Simulation summary

The (001) surface of beta-SbO2 [C2/c] (3.9 Å film) was studied in GGA-PBEsol, where its surface energy per unit area equals 0.97 J/m^2.
Within optB88-vdW, a C3Hf2Zr(10-10) slab [P-3m1] (8.6 Å film) (remark: doubtful: it includes the strain energy of another functional's geometry) is found to have a surface energy per unit area of 4.11 J/m^2.
an AuGa(001) slab [Pnma] (12.9 Å film) was studied in optB88-vdW (remark: doubtful: it includes the strain energy of another functional's geometry), where its surface energy per unit area equals 1.03 J/m^2.
Within GGA-PBE, a PtSi2Zr(100) slab [Pmn2_1] (6.1 Å film) is found to have a surface energy per unit area of 1.19 J/m^2.
an AlH6La(11-20) slab [R-3m] (12.9 Å film) was studied in GGA-PBEsol, where its surface energy per unit area equals 0.55 J/m^2.
Within PET-OMat-S (machine-learned potential), the (11-20) surface of MgLa2TiO6 [R-3] (8.4 Å film) is found to have a surface energy per unit area of 0.90 J/m^2.
Within GGA-PBEsol, the (100) surface of Ga3NSb2 [I-4m2] (3.9 Å film) is found to have a surface energy per unit area of 0.32 J/m^2.
Within PBE+D3, the (001) surface of Al4GeO8 [C2/m] (22.8 Å film) (remark: doubtful: it includes the strain energy of another functional's geometry) is found to have a surface energy per unit area of 2.04 J/m^2.
The (100) surface of Y2O2Te [I4/mmm] (9.7 Å film) was studied in r²SCAN (remark: doubtful: it includes the strain energy of another functional's geometry), where its surface energy per unit area equals 1.39 J/m^2.
an AgCaZn(001) slab [C2/m] (15.9 Å film) was studied in PET-OMat-S (machine-learned potential), where its surface energy per unit area equals 0.52 J/m^2.
Within GGA-PBEsol, a MgN4Sr4Zn(100) slab [Cmmm] (10.8 Å film) is found to have a surface energy per unit area of 0.53 J/m^2.
Within MACE-MPA-0 (machine-learned potential), the (110) surface of CoNiAl2 [P4/mmm] (4.1 Å film) is found to have a surface energy per unit area of 1.91 J/m^2.
Within GGA-PBEsol, the (010) surface of Fe2Ni3Al5 [C2/m] (5.9 Å film) (remark: doubtful) is found to have a surface energy per unit area of 2.24 J/m^2.
Within r²SCAN, a Ge2NiRu(010) slab [Pmc2_1] (6.2 Å film) (remark: doubtful: it includes the strain energy of another functional's geometry) is found to have a surface energy per unit area of 2.60 J/m^2.
a Bi2O2Se(100) slab [I4/mmm] (5.8 Å film) was studied in GGA-PBE, where its surface energy per unit area equals 0.75 J/m^2.
The (100) surface of Mg2SnO4 [Pbam] (7.8 Å film) was studied in SevenNet-l3i5 (machine-learned potential), where its surface energy per unit area equals 1.42 J/m^2.